First-principles data

| crystal | case | method | remark | result |
|---|---|---|---|---|
| Li/V co-substituted wurtzite AlN with cation-site fractions of 4.17% Li and 4.17% V | stress-free, one quasi-random Al44Li2V2N48 cell, uniform polarization reversal through the layered hexagonal structure | LDA | not checked against measurements | polarization switching barrier 134.8 meV per formula unit; end-point energy difference of the switching path (final minus initial) at fixed dopant arrangement 4.6 meV per formula unit; ferroelectric polarization P$_{s}$ along c, half of the total reversal 2P_s 134.6 μC/cm2 |
| polar o-Hf$_{0.5}$Zr$_{0.5}$O$_{2}$ with 18.8% of the cations replaced by Ti | stress-free, one quasi-random Hf13Zr13Ti6O64 cell, lowest unconstrained path found for polarization reversal in 32 formula units | r²SCAN | not checked against measurements | polarization switching barrier 21.1 meV per formula unit |
| polar o-Hf$_{0.5}$Zr$_{0.5}$O$_{2}$ with 6.25% of the cations replaced by Ce | (111) film at +1% biaxial strain, one quasi-random Hf15Zr15Ce2O64 cell, uniform polarization reversal with the polar and spacer layers swapping roles | r²SCAN | not checked against measurements; another path to the same state is lower | polarization switching barrier 54.8 meV per formula unit |
| polar orthorhombic (Pca21) HfO$_{2}$ with Yb on 6.25% of the cation sites and compensating vacancies on 1.56% of the O sites | stress-free, one quasi-random Hf30Yb2O63 cell, uniform polarization reversal with the polar and spacer layers swapping roles | HSE06 on r2SCAN+rVV10 geometries | not checked against measurements; may be too low, as this method's own top may lie elsewhere; another path to the same state is lower | polarization switching barrier 55.2 meV per formula unit |
| AlN (wurtzite), In content 50% of cation sites | stress-free, one quasi-random Al24In24N48 cell, uniform polarization reversal through the layered hexagonal structure | PBEsol | not checked against measurements | polarization switching barrier 313.9 meV per formula unit; end-point energy difference of the switching path (final minus initial) at fixed dopant arrangement 1.0 meV per formula unit; ferroelectric polarization P$_{s}$ along c, half of the total reversal 2P_s 120.2 μC/cm2 |
| Ga$_{0.75}$Sc$_{0.25}$N (wurtzite), Lu content 2.08% of cation sites | stress-free, one quasi-random Ga35Sc12LuN48 cell, uniform polarization reversal through the layered hexagonal structure | r2SCAN+rVV10 | not checked against measurements | polarization switching barrier 256.2 meV per formula unit; end-point energy difference of the switching path (final minus initial) at fixed dopant arrangement 4.2 meV per formula unit; ferroelectric polarization P$_{s}$ along c, half of the total reversal 2P_s 120.1 μC/cm2 |
| Al$_{0.75}$Sc$_{0.25}$N (wurtzite), B content 8.33% of cation sites | (0001) film at +3% biaxial strain, one quasi-random Al32Sc12B4N48 cell, lowest unconstrained path found for polarization reversal in 48 formula units | LDA | not checked against measurements | polarization switching barrier 26.9 meV per formula unit |
| polar orthorhombic (Pca21) HfO2 with Te on 6.25% of the cation sites | stress-free, one quasi-random Hf30Te2O64 cell, lowest unconstrained path found for polarization reversal in 32 formula units | LDA | not checked against measurements | polarization switching barrier 55.2 meV per formula unit |
| polar orthorhombic (Pca21) ZrO$_{2}$ with Mg on 3.12% of the cation sites and compensating vacancies on 1.56% of the O sites | stress-free, one quasi-random Zr31MgO63 cell, lowest unconstrained path found for polarization reversal in 32 formula units | r2SCAN+rVV10 | not checked against measurements | polarization switching barrier 28.3 meV per formula unit |
| polar orthorhombic (Pca21) ZrO2 with Ce on 6.25% of the cation sites | (111) film at -1% biaxial strain, one quasi-random Zr30Ce2O64 cell, uniform polarization reversal through the tetragonal structure | LDA | not checked against measurements | polarization switching barrier 30.8 meV per formula unit; end-point energy difference of the switching path (final minus initial) at fixed dopant arrangement 5.2 meV per formula unit; ferroelectric polarization P$_{s}$ along c, half of the total reversal 2P_s 55.2 μC/cm2 |
| Ca/Si co-substituted wurtzite AlN with cation-site fractions of 8.33% Ca and 8.33% Si | (0001) film at +3% biaxial strain, one quasi-random Al40Ca4Si4N48 cell, uniform polarization reversal through the layered hexagonal structure | r2SCAN+rVV10 | not checked against measurements | polarization switching barrier 253.8 meV per formula unit; end-point energy difference of the switching path (final minus initial) at fixed dopant arrangement 3.0 meV per formula unit; ferroelectric polarization P$_{s}$ along c, half of the total reversal 2P_s 118.7 μC/cm2 |
| Al:HfO$_{2}$ (polar Pca2_1, 12.5% cation substitution, adjacent cation planes ⊥ a filled in sequence, compensating vacancies on 3.12% of O sites) | stress-free, Hf28Al4O62 cell, uniform polarization reversal with the polar and spacer layers swapping roles | r²SCAN | not checked against measurements | polarization switching barrier 26.0 meV per formula unit; end-point energy difference of the switching path (final minus initial) at fixed dopant arrangement 21.5 meV per formula unit; ferroelectric polarization P$_{s}$ along c, half of the total reversal 2P_s 33.5 μC/cm2 |
| Ca/Hf co-substituted wurtzite AlN with cation-site fractions of 16.7% Ca and 16.7% Hf | stress-free, one quasi-random Al32Ca8Hf8N48 cell, uniform polarization reversal through the layered hexagonal structure | LDA | not checked against measurements | polarization switching barrier 116.7 meV per formula unit; end-point energy difference of the switching path (final minus initial) at fixed dopant arrangement -16.2 meV per formula unit; ferroelectric polarization P$_{s}$ along c, half of the total reversal 2P_s 112.1 μC/cm2 |
| wurtzite AlN with Ca on 25% of the cation sites and Zr on 25% of the cation sites | stress-free, one quasi-random Al24Ca12Zr12N48 cell, uniform polarization reversal through the layered hexagonal structure | PBEsol | not checked against measurements | polarization switching barrier 73.5 meV per formula unit; end-point energy difference of the switching path (final minus initial) at fixed dopant arrangement -8.5 meV per formula unit; ferroelectric polarization P$_{s}$ along c, half of the total reversal 2P_s 89.6 μC/cm2 |
| polar o-phase of Hf$_{0.5}$Zr$_{0.5}$O$_{2}$ (Pca2_1) with Ge substituting 6.25% of the cations and 1.56% of the O sites left vacant without charge compensation | stress-free, one quasi-random Hf15Zr15Ge2O63 cell, uniform polarization reversal with oxygen crossing the cation planes, through Pbcm | HSE06 on r2SCAN+rVV10 geometries | not checked against measurements | polarization switching barrier 176.3 meV per formula unit |
| GaN (wurtzite), Y content 16.7% of cation sites | (0001) film at 0% biaxial strain, one quasi-random Ga40Y8N48 cell, lowest unconstrained path found for polarization reversal in 48 formula units | r²SCAN | not checked against measurements | polarization switching barrier 89.6 meV per formula unit |
| Al$_{0.67}$Sc$_{0.33}$N (wurtzite), Ga content 8.33% of cation sites | (0001) film at 0% biaxial strain, one quasi-random Al28Sc16Ga4N48 cell, uniform polarization reversal through the layered hexagonal structure | r²SCAN | not checked against measurements | polarization switching barrier 256.0 meV per formula unit; end-point energy difference of the switching path (final minus initial) at fixed dopant arrangement 2.0 meV per formula unit |
| polar o-phase of Hf$_{0.5}$Zr$_{0.5}$O$_{2}$ (Pca2_1) with Ge substituting 3.12% of the cations and 3.12% of the O sites left vacant without charge compensation | stress-free, one quasi-random Zr16Hf15GeO62 cell, uniform polarization reversal through the tetragonal structure | PBEsol | not checked against measurements | polarization switching barrier 43.2 meV per formula unit; end-point energy difference of the switching path (final minus initial) at fixed dopant arrangement 25.4 meV per formula unit; ferroelectric polarization P$_{s}$ along c, half of the total reversal 2P_s 49.2 μC/cm2 |
| AlN (wurtzite), Sc content 29.2% of cation sites | stress-free, one quasi-random Al34Sc14N48 cell, uniform polarization reversal through the layered hexagonal structure | HSE06 on r2SCAN+rVV10 geometries | not checked against measurements | polarization switching barrier 100.2 meV per formula unit |
| polar orthorhombic (Pca21) HfO$_{2}$ with B on 6.25% of the cation sites and compensating vacancies on 1.56% of the O sites | stress-free, one quasi-random Hf30B2O63 cell, uniform polarization reversal with the polar and spacer layers swapping roles | PBEsol | not checked against measurements; another path to the same state is lower | polarization switching barrier 80.8 meV per formula unit |
| GaN (wurtzite), Dy content 25% of cation sites | stress-free, one quasi-random Ga36Dy12N48 cell, uniform polarization reversal through the layered hexagonal structure | r²SCAN | not checked against measurements | polarization switching barrier 327.8 meV per formula unit; end-point energy difference of the switching path (final minus initial) at fixed dopant arrangement 9.3 meV per formula unit; ferroelectric polarization P$_{s}$ along c, half of the total reversal 2P_s 113.9 μC/cm2 |
| yttrium- and silicon-doped Pca2_1 HfO$_{2}$ with the two dopants on 12.5% and 6.25% of the cation sites respectively and 3.12% of the O sites vacant for charge compensation | stress-free, one quasi-random Hf26Y4Si2O62 cell, uniform polarization reversal with oxygen crossing the cation planes, through Pbcm | LDA | not checked against measurements; the polar phase is strongly distorted | polarization switching barrier 171.9 meV per formula unit; end-point energy difference of the switching path (final minus initial) at fixed dopant arrangement 30.4 meV per formula unit; ferroelectric polarization P$_{s}$ along c, half of the total reversal 2P_s 74.5 μC/cm2 |
| polar orthorhombic (Pca21) HfO$_{2}$ with Mg on 3.12% of the cation sites and compensating vacancies on 1.56% of the O sites | (001) film at -2% biaxial strain, one quasi-random Hf31MgO63 cell, lowest unconstrained path found for polarization reversal in 32 formula units | r2SCAN+rVV10 | not checked against measurements; the path passes a structure below both polar states | polarization switching barrier 30.5 meV per formula unit |
| Zn/Hf co-substituted wurtzite AlN with cation-site fractions of 8.33% Zn and 8.33% Hf | stress-free, one quasi-random Al40Zn4Hf4N48 cell, uniform polarization reversal through the layered hexagonal structure | PBEsol | not checked against measurements | polarization switching barrier 154.7 meV per formula unit; end-point energy difference of the switching path (final minus initial) at fixed dopant arrangement 1.6 meV per formula unit; ferroelectric polarization P$_{s}$ along c, half of the total reversal 2P_s 124.4 μC/cm2 |
| Ga$_{0.75}$Sc$_{0.25}$N (wurtzite), Al content 25% of cation sites | stress-free, one quasi-random Ga24Sc12Al12N48 cell, uniform polarization reversal through the layered hexagonal structure | HSE06 on r2SCAN+rVV10 geometries | not checked against measurements | polarization switching barrier 228.3 meV per formula unit |
| lanthanum- and yttrium-doped Pca2_1 Hf$_{0.5}$Zr$_{0.5}$O$_{2}$ with the two dopants on 3.12% and 3.12% of the cation sites respectively and 1.56% of the O sites vacant for charge compensation | stress-free, one quasi-random Hf15Zr15LaYO63 cell, uniform polarization reversal with the polar and spacer layers swapping roles | r²SCAN | not checked against measurements; another path to the same state is lower | polarization switching barrier 69.4 meV per formula unit |
| Ga$_{0.75}$Sc$_{0.25}$N (wurtzite), Al content 16.7% of cation sites | stress-free, one quasi-random Ga28Sc12Al8N48 cell, lowest unconstrained path found for polarization reversal in 48 formula units | r2SCAN+rVV10 | not checked against measurements | polarization switching barrier 89.7 meV per formula unit |
| polar orthorhombic (Pca21) HfO$_{2}$ with Ca on 3.12% of the cation sites and compensating vacancies on 1.56% of the O sites | (111) film at +3% biaxial strain, one quasi-random Hf31CaO63 cell, uniform polarization reversal through the tetragonal structure | HSE06 on r2SCAN+rVV10 geometries | not checked against measurements; the tetragonal structure is no minimum here, so the path may pass by others | polarization switching barrier 33.4 meV per formula unit |
| Y,Ta-codoped polar orthorhombic ZrO$_{2}$ (Pca2₁) with 6.25% Y and 6.25% Ta on the cation sites | (001) film at +2% biaxial strain, one quasi-random Zr28Y2Ta2O64 cell, uniform polarization reversal through the tetragonal structure | r2SCAN+rVV10 | not checked against measurements; the saddle didn't fully converge; the path passes a structure below both polar states; the band's highest image may be no saddle; the tetragonal structure is no minimum here, so the path may pass by others | polarization switching barrier 27.2 meV per formula unit |
| polar orthorhombic (Pca21) HfO$_{2}$ with Sr on 6.25% of the cation sites and compensating vacancies on 3.12% of the O sites | stress-free, one quasi-random Hf30Sr2O62 cell, uniform polarization reversal with oxygen crossing the cation planes, through Pbcm | PBEsol | not checked against measurements | polarization switching barrier 143.0 meV per formula unit; end-point energy difference of the switching path (final minus initial) at fixed dopant arrangement 0.0 meV per formula unit; ferroelectric polarization P$_{s}$ along c, half of the total reversal 2P_s 63.3 μC/cm2 |
| polar o-HfO$_{2}$ with 3.12% of the cations replaced by Ti | stress-free, one quasi-random Hf31TiO64 cell, uniform polarization reversal through the tetragonal structure | PBEsol | not checked against measurements | polarization switching barrier 73.0 meV per formula unit; end-point energy difference of the switching path (final minus initial) at fixed dopant arrangement 0.0 meV per formula unit; ferroelectric polarization P$_{s}$ along c, half of the total reversal 2P_s 54.5 μC/cm2 |
| 6.25% Ge-substituted polar orthorhombic ZrO$_{2}$ (Pca21) with layer-by-layer dopant filling of adjacent cation planes normal to b | stress-free, Zr30Ge2O64 cell, uniform polarization reversal through the tetragonal structure | PBEsol | not checked against measurements | polarization switching barrier 4.4 meV per formula unit; end-point energy difference of the switching path (final minus initial) at fixed dopant arrangement 0.4 meV per formula unit; ferroelectric polarization P$_{s}$ along c, half of the total reversal 2P_s 44.2 μC/cm2 |